Calculated properties

amorphous Ge35As30S35 | r2SCAN+rVV10 (remark: a learned potential made the glass; this method failed its lab check; its conductivities tend to be low) | Allen-Feldman thermal conductivity (100 K) 0.192 W/(m K) | Allen-Feldman thermal conductivity (150 K) 0.211 W/(m K) | Allen-Feldman thermal conductivity (200 K) 0.219 W/(m K) | Allen-Feldman thermal conductivity (250 K) 0.223 W/(m K) | Allen-Feldman thermal conductivity (400 K) 0.229 W/(m K) | Allen-Feldman thermal conductivity (500 K) 0.230 W/(m K)